r2SCAN+rVV10 + spin-orbit coupling gives palladium atom replacing tungsten in a free-standing 2H-WSe₂ monolayer (remark: its spin or shape changed in this method; such values missed their lab check) a (+1/0) donor level above the valence band of -0.05 eV, a (+1/0) donor level below the conduction band of 1.46 eV, a vacuum-referenced (+1/0) charge transition level of -5.14 eV, a (0/-1) acceptor level above the valence band of 0.94 eV, a (0/-1) acceptor level below the conduction band of 0.47 eV and a vacuum-referenced (0/-1) charge transition level of -4.14 eV. HSE gives F_S defect in a free-standing 1T-ZrS₂ monolayer (remark: a shallow level, mostly set by the cell's size; depends on the cell's size; such values missed their lab check) a (+1/0) donor level above the valence band of 1.84 eV, a (+1/0) donor level below the conduction band of 0.21 eV and a vacuum-referenced (+1/0) charge transition level of -5.27 eV. r²SCAN predicts that an oxygen–silicon defect pair (Oᵢ–Si_Hf) in ferroelectric orthorhombic HfO₂ (most stable configuration of each charge state) (remark: not checked against measurements) has a (+1/0) donor level above the valence band of 0.53 eV, a linear pressure coefficient of ε(+1/0) − E_VBM of -1 meV/GPa and a pressure coefficient of the depth of the (+1/0) charge transition level below the conduction band edge of 12 meV/GPa. HISS gives a gallium-on-nitrogen antisite defect (Ga_N) in wurtzite GaN in #186 (total magnetization (μB): 2 for q = +2, 3 for q = +1) (remark: this method missed its lab check) a (+2/+1) double donor level above the valence band of 1.48 eV and a (+2/+1) double donor level below the conduction band of 2.58 eV. rev-vdW-DF2 predicts that Re_Mo–H_ad complex in free-standing monolayer 2H-MoS₂ (remark: such values missed their lab check) has a (+2/+1) double donor level above the valence band of -0.07 eV, a (+2/+1) double donor level below the conduction band of 1.80 eV, a vacuum-referenced (+2/+1) charge transition level of -6.23 eV, a (+1/0) donor level above the valence band of 0.39 eV, a (+1/0) donor level below the conduction band of 1.34 eV and a vacuum-referenced (+1/0) charge transition level of -5.77 eV. HISS predicts that Sn on Si's site in beta-Si3N4 in P63/m (net spin 1 μB at charge -1 and 0 μB at charge -2) (remark: one charge is never the lowest (negative U); it has rearranged away from the named sites; this method missed its lab check) has a (-1/-2) double acceptor level above the valence band of 4.01 eV and a (-1/-2) double acceptor level below the conduction band of 2.61 eV. DD-RSH-CAM predicts that Ru on Hf's site in 1T-HfS2 in P-3m1 (remark: less sure for a partly filled d or f shell) has a (0/-1) acceptor level above the valence band of 0.74 eV, a (0/-1) acceptor level below the conduction band of 1.30 eV, a (-1/-2) double acceptor level above the valence band of 1.50 eV and a (-1/-2) double acceptor level below the conduction band of 0.55 eV. G₀W₀@r2SCAN + r2SCAN relaxation energies predicts that Ru on Al's site in GaAl7N8 in Cm (an ordered alloy, on the 4b site with 4 N neighbours at a mean 1.89 Å) (remark: less sure for a partly filled d or f shell; the host's gap may be too narrow; not converged with the cell's size; not checked against measurements) has a (+2/+1) double donor level above the valence band of 1.24 eV and a (+1/0) donor level above the valence band of 3.07 eV. r²SCAN gives interstitial Cu in alpha-quartz SiO2 in P3221 (net spin 1 μB at charge +2 and 0 μB at charge +1, in a metastable form at charge +1) (remark: this method missed its lab check) a (+2/+1) double donor level above the valence band of 0.59 eV and a (+2/+1) double donor level below the conduction band of 6.01 eV. HSE predicts that W on Si's site in 4H-SiC in P63mc (in its lowest form at each charge) (remark: not checked against measurements) has a (+2/+1) double donor level above the valence band of 1.02 eV, a linear pressure coefficient of ε(+2/+1) − E_VBM of 6 meV/GPa and a pressure coefficient of the depth of the (+2/+1) charge transition level below the conduction band edge of -4 meV/GPa. dielectric-dependent range-separated hybrid r2SCAN gives C_N in freestanding 1L ZrNCl (β phase) (remark: one charge is never the lowest in HSE06 (negative U); such values missed their lab check) a (+1/0) donor level above the valence band of 1.93 eV, a (+1/0) donor level below the conduction band of 1.95 eV, a vacuum-referenced (+1/0) charge transition level of -6.04 eV, a (0/-1) acceptor level above the valence band of 1.89 eV, a (0/-1) acceptor level below the conduction band of 1.99 eV and a vacuum-referenced (0/-1) charge transition level of -6.08 eV. HSE gives chlorine in an interstitial position (Clᵢ) in zinc-blende GaP in #216 (remark: a lower state may be missing; this method missed its lab check) a (+1/-1) transition level above the valence band of 1.61 eV and a (+1/-1) transition level below the conduction band of 0.65 eV. r2SCAN with HSE06 band edges + a polaron self-interaction correction predicts that a potassium atom occupying an yttrium lattice site (K_Y) in cubic Y₂O₃ in #206 (8a site, CN = 6 (O), d_avg = 2.28 Å) (remark: the host's gap may be too narrow) has a (-1/-2) double acceptor level above the valence band of 1.50 eV and a (-1/-2) double acceptor level below the conduction band of 4.15 eV. HSE predicts that the O-site N dopant in low-density a-InGaZnO₄ (4.75 g/cc) (O site originally coordinated by Ga (1.82 Å) and two In (2.07 and 2.17 Å)) (remark: a learned potential made the glass; not checked against measurements, and a related check on crystals missed; one site in one model) has a (+1/-1) transition level above the valence band of 1.67 eV. r²SCAN predicts that a vacancy–germanium defect pair (V_N–Ge_Al) in wurtzite AlN (most stable configuration of each charge state) (remark: its two charges lie on unlike sites or axes; not checked against measurements) has a (+1/0) donor level above the valence band of 2.91 eV, a linear pressure coefficient of ε(+1/0) − E_VBM of 4 meV/GPa and a pressure coefficient of the depth of the (+1/0) charge transition level below the conduction band edge of 39 meV/GPa. r²SCAN gives a vacancy–nitrogen defect pair (V_Si–N_Si) in diamond cubic Si in #227 (total magnetization (μB): 0 for q = +1, 1 for q = 0) (remark: this method missed its lab check) a (+1/0) donor level above the valence band of 0.05 eV and a (+1/0) donor level below the conduction band of 0.72 eV. HSE predicts that an antimony atom occupying a lanthanum lattice site (Sb_La) in A-La₂O₃ (most stable configuration of each charge state) (remark: not checked against measurements) has a (0/-2) transition level above the valence band of 4.04 eV, a linear pressure coefficient of ε(0/-2) − E_VBM of 64 meV/GPa and a pressure coefficient of the depth of the (0/-2) charge transition level below the conduction band edge of -59 meV/GPa. dielectric-dependent range-separated hybrid r2SCAN gives C substituting for S beside an empty S site in the other S sublayer of an unsupported 2H-WS₂ monolayer (remark: such values missed their lab check) a (+1/0) donor level above the valence band of 0.13 eV, a (+1/0) donor level below the conduction band of 2.80 eV, a vacuum-referenced (+1/0) charge transition level of -6.30 eV, a (0/-1) acceptor level above the valence band of 2.23 eV, a (0/-1) acceptor level below the conduction band of 0.70 eV and a vacuum-referenced (0/-1) charge transition level of -4.21 eV. r2SCAN+rVV10 + spin-orbit coupling predicts that Mo on Se's site beside a vacancy of Se in the same plane in free-standing monolayer 2H-MoSe2 (remark: such values missed their lab check) has a (+1/0) donor level above the valence band of 0.15 eV, a (+1/0) donor level below the conduction band of 1.31 eV, a vacuum-referenced (+1/0) charge transition level of -5.33 eV, a (0/-1) acceptor level above the valence band of 1.14 eV, a (0/-1) acceptor level below the conduction band of 0.32 eV and a vacuum-referenced (0/-1) charge transition level of -4.34 eV. rev-vdW-DF2 predicts that O₂-for-Se substitution in a free-standing octahedral (1T) ZrSe₂ monolayer (remark: a shallow level, mostly set by the cell's size; depends on the cell's size; one charge is never the lowest in HSE06 (negative U); such values missed their lab check) has a (-1/-2) double acceptor level above the valence band of 0.41 eV, a (-1/-2) double acceptor level below the conduction band of 0.05 eV and a vacuum-referenced (-1/-2) charge transition level of -5.35 eV. HSE predicts that a silver atom occupying a magnesium lattice site (Ag_Mg) in cubic MgO in #225 (most stable configuration of each charge state) (remark: not checked against measurements) has a (0/-1) acceptor level above the valence band of 2.64 eV, a linear pressure coefficient of ε(0/-1) − E_VBM of 27 meV/GPa and a pressure coefficient of the depth of the (0/-1) charge transition level below the conduction band edge of 38 meV/GPa. DD-RSH-CAM gives a tungsten atom occupying a boron lattice site (W_B) in cubic BN in #216 (remark: spin-orbit coupling matters here, and is left out; less sure for a partly filled d or f shell) a (+3/+2) triple donor level above the valence band of 0.36 eV, a (+3/+2) triple donor level below the conduction band of 6.18 eV, a (+2/+1) double donor level above the valence band of 1.54 eV, a (+2/+1) double donor level below the conduction band of 5.00 eV, a (+1/0) donor level above the valence band of 4.70 eV and a (+1/0) donor level below the conduction band of 1.84 eV. HSE gives a ruthenium atom occupying a zirconium lattice site (Ru_Zr) in ferroelectric orthorhombic ZrO₂ (remark: less sure for a partly filled d or f shell; the host's gap may be too narrow) a (-1/-2) double acceptor level above the valence band of 3.82 eV, a (-1/-2) double acceptor level below the conduction band of 1.71 eV, a (-2/-4) transition level above the valence band of 4.52 eV and a (-2/-4) transition level below the conduction band of 1.01 eV. HSE gives a vacancy–arsenic defect pair (V_Ga–As_Ga) in cubic GaAs (most stable configuration of each charge state) a (-1/-2) double acceptor level above the valence band of 1.22 eV, a linear pressure coefficient of ε(-1/-2) − E_VBM of 29 meV/GPa and a pressure coefficient of the depth of the (-1/-2) charge transition level below the conduction band edge of 88 meV/GPa.